| compound | symmetry | system | functional | result |
|---|---|---|---|---|
| Zn6Te5S | Cm | (001) in-plane biaxial strain of +2%, no out-of-plane cell relaxation | HSE06+D3(BJ) | calculated smallest direct gap 1.260 eV; energy relative to the unstrained cell 7.305 meV/atom; mean in-plane stress, positive in tension 2.221 GPa |
| Mo2AlSb3 | P-4m2 | on the lattice of Nb2AlSb3 | optB88-vdW | density of states within about 0.2 eV of the Fermi level 0.914 states/eV per atom |
| PdP2 | C2/c | - | GGA-PBEsol | volume 16.4 Å³/atom |
| Be3CdTe4 | P-43m | - | GFN1-xTB (tight binding) | volume 24.0 Å³/atom |